RuCo3Ag (#160)
functional: PBEsol+DMFT
largest lasting moment of a d shell in the paramagnet: 1.255 μB
largest instantaneous moment of a d shell: 1.768 μB
mass enhancement of the quasiparticles: 2.811

TiWAl10 (#149), +1.5% biaxial strain in the (0001) plane
functional: PBEsol+DMFT
largest lasting moment of a d shell in the paramagnet: 0.409 μB
largest instantaneous moment of a d shell: 1.698 μB
mass enhancement of the quasiparticles: 1.159

HfCrAl6 (#123)
functional: PBEsol+DMFT
largest lasting moment of a d shell in the paramagnet: 1.804 μB
largest instantaneous moment of a d shell: 2.574 μB

Co4Ni3Ga (#139), +1% biaxial strain in the (001) plane
functional: PBEsol+DMFT
largest lasting moment of a d shell in the paramagnet: 0.900 μB
largest instantaneous moment of a d shell: 1.620 μB
mass enhancement of the quasiparticles: 2.379

antiperovskite FeCo3N
functional: PBEsol+DMFT
largest lasting moment of a d shell in the paramagnet: 2.813 μB
largest instantaneous moment of a d shell: 2.937 μB

PtNi7 (#187)
functional: PBEsol+DMFT
largest lasting moment of a d shell in the paramagnet: 0.433 μB
largest instantaneous moment of a d shell: 1.049 μB
mass enhancement of the quasiparticles: 2.240

Hf4RuRh (#123)
functional: PBEsol+DMFT
largest lasting moment of a d shell in the paramagnet: 0.057 μB
largest instantaneous moment of a d shell: 1.456 μB
mass enhancement of the quasiparticles: 1.034

CrPd2Ag (#123), at 16 GPa
functional: PBEsol+DMFT
largest lasting moment of a d shell in the paramagnet: 4.108 μB
largest instantaneous moment of a d shell: 4.231 μB

calcium metavanadate (#12), +2.4% biaxial strain in the (001) plane
functional: PBEsol+DMFT
largest lasting moment of a d shell in the paramagnet: 0.041 μB
largest instantaneous moment of a d shell: 1.464 μB

VCo5Al2 (#166)
functional: PBEsol+DMFT
largest lasting moment of a d shell in the paramagnet: 1.565 μB
largest instantaneous moment of a d shell: 1.843 μB
mass enhancement of the quasiparticles: 3.625

LuVPO (#51)
functional: PBEsol+DMFT
largest lasting moment of a d shell in the paramagnet: 2.819 μB
largest instantaneous moment of a d shell: 2.999 μB

TiNbS4 (#12)
functional: PBEsol+DMFT
largest lasting moment of a d shell in the paramagnet: 0.097 μB
largest instantaneous moment of a d shell: 1.676 μB
mass enhancement of the quasiparticles: 1.131

Sr2Ti2O5 (#47), on the lattice of Ba2Ti2O5
functional: PBEsol+DMFT
largest lasting moment of a d shell in the paramagnet: 0.497 μB
largest instantaneous moment of a d shell: 1.346 μB
mass enhancement of the quasiparticles: 1.950

Mg5FeS6 (C2/m)
functional: PBEsol+DMFT
largest lasting moment of a d shell in the paramagnet: 3.816 μB
largest instantaneous moment of a d shell: 3.843 μB

La2FeIn (#123)
functional: PBEsol+DMFT
largest lasting moment of a d shell in the paramagnet: 1.252 μB
largest instantaneous moment of a d shell: 2.117 μB
mass enhancement of the quasiparticles: 1.943

MgYRh2Sn2 (#164)
functional: PBEsol+DMFT
largest lasting moment of a d shell in the paramagnet: 0.032 μB
largest instantaneous moment of a d shell: 1.103 μB
mass enhancement of the quasiparticles: 1.060

AgCuF6 (#149)
functional: PBEsol+DMFT
largest lasting moment of a d shell in the paramagnet: 0.270 μB
largest instantaneous moment of a d shell: 0.962 μB

PtNi4Al5 (#83)
functional: PBEsol+DMFT
largest lasting moment of a d shell in the paramagnet: 0.037 μB
largest instantaneous moment of a d shell: 0.927 μB
mass enhancement of the quasiparticles: 1.127

Nb2RuPt3Si4 (#115), at 15 GPa
functional: PBEsol+DMFT
largest lasting moment of a d shell in the paramagnet: 0.271 μB
largest instantaneous moment of a d shell: 1.752 μB
mass enhancement of the quasiparticles: 1.197

YCoAlGa (#36)
functional: PBEsol+DMFT
largest lasting moment of a d shell in the paramagnet: 0.163 μB
largest instantaneous moment of a d shell: 1.382 μB
mass enhancement of the quasiparticles: 1.164

Mg4Ta2Ni3Pd3 (#123), on the lattice of Mg4Ta2Pd3Pt3
functional: PBEsol+DMFT
largest lasting moment of a d shell in the paramagnet: 0.080 μB
largest instantaneous moment of a d shell: 1.004 μB
mass enhancement of the quasiparticles: 1.127

MoPt3 (#221)
functional: PBEsol+DMFT
largest lasting moment of a d shell in the paramagnet: 0.768 μB
largest instantaneous moment of a d shell: 1.968 μB
mass enhancement of the quasiparticles: 1.358

RuAl2 (#62)
functional: PBEsol+DMFT
largest lasting moment of a d shell in the paramagnet: 0.088 μB
largest instantaneous moment of a d shell: 1.390 μB
mass enhancement of the quasiparticles: 1.106

NbAu2 (#191), +2% biaxial strain in the (0001) plane
functional: PBEsol+DMFT
largest lasting moment of a d shell in the paramagnet: 0.105 μB
largest instantaneous moment of a d shell: 1.776 μB
mass enhancement of the quasiparticles: 1.125